When R-3m GeSb2Te4(0001) on R-3m GaGeTe(0001) is calculated with r²SCAN+rVV10 with HSE06 band edges (remark: this method missed its lab check), the valence band lineup (GeSb2Te4 measured from GaGeTe) is 0.25 eV and the conduction band lineup (GeSb2Te4 measured from GaGeTe) is -0.42 eV. When R-3m Ge4As2Te7(0001) on P21/c NdPO4(001) is calculated with r²SCAN+rVV10 with HSE06 band edges (remark: 4f levels left out), the valence band lineup (Ge4As2Te7 measured from NdPO4) is 3.84 eV and the conduction band lineup (Ge4As2Te7 measured from NdPO4) is -3.56 eV. When the zinc-blende AlSb (100)/chalcopyrite ZnSnSb2 (100) interface, coincidence cell 3 is calculated with HSE (remark: not checked against measurements), the valence band lineup (AlSb measured from ZnSnSb2) is -0.50 eV. We ran r²SCAN+rVV10 with HSE06 band edges on the trigonal SrMg2Bi2 (10-11)/tetragonal BaTe2 (100) interface (remark: this method missed its lab check) and found that its valence band lineup (SrMg2Bi2 measured from BaTe2) is 0.43 eV and its conduction band lineup (SrMg2Bi2 measured from BaTe2) is -0.15 eV.